InGa3Al2N6 [P3m1] | PBE+D3 | hole mass (harmonic mean over directions): 0.703 m_e
HfZrO3Se [Pmm2] | PBE (remark: doubtful: it relaxed to a cell whose proportions differ from the given one's by over 8%) | hole mass (harmonic mean over directions): 1.148 m_e
Lu2InGaO6 [P-6m2] | PBEsol (remark: doubtful) | hole mass (harmonic mean over directions): 1.222 m_e
Tl2Y2S3O [Pm] | r2SCAN+rVV10 | hole mass (harmonic mean over directions): 0.427 m_e